First-principles data

formula & system & method & remark & relative stacking energy (AbA BcB set to zero) [meV per unit cell] & interlayer gap Δz between the interfacial atomic planes [Å] \\
\hline
a bilayer of H-MoSTe (S-Mo-Te from the bottom) on H-MoSTe (Te-Mo-S from the bottom) midway between AbA BcB and AbA CaC stacking & sites lettered from the bottom, anions in capitals & LDA & not checked against measurements; rough, as the gap is nearly or fully closed & 22.49 & 2.908 \\